When ThAu2Al2 (P4/nmm, No. 129) is calculated with PET-OMat-S (machine-learned potential), the frequency of the lowest Γ-point optical mode (negative values denote imaginary frequencies) is 57.91 cm^-1.
When PtNiTe2 (R3m) (+1.6% biaxial strain in the (0001) plane) is calculated with PBEsol, the volume is 21.0 Å³ per atom.
When ordered Zr0.5Ti0.5Si2 (F222, No. 22) (under uniaxial strain of +2.4% in the [100] direction) is calculated with SCAN, the volume is 15.6 Å³ per atom.
We ran r2SCAN on Sr2TiRuO6 (P4/mmm, No. 123) (at 1.5 gigapascals) and found that its electronic DOS in a window of about ±0.2 eV centered on the Fermi energy is 0.133 states/eV per atom, its spin polarization around the Fermi energy is -86.59 % and its highest spin magnetic moment among all atomic sites is 1.423 μ_B.
When NbVO5 (Cm) (-3.6% biaxial strain in the (001) plane) is calculated with PBEsol, the longest center-to-vertex distance in the Nb coordination polyhedron is 2.428 Å and the strain perpendicular to the (001) plane is 5.064 %.
We ran PET-OMat-S (machine-learned potential) on Ca2FeTaO6 (P4/mmm, No. 123) (remark: without LO-TO splitting) and found that its highest optical phonon frequency at Γ is 779 cm^-1.
We ran PBEsol on NaCl-type praseodymium arsenide and found that its magnetic moment is 0.99 Bohr magnetons per atom.
When ordered Sn0.125Si0.875C (R3m, No. 160) is calculated with PET-OMAD-S (machine-learned potential), the formation enthalpy is -0.07 eV per atom.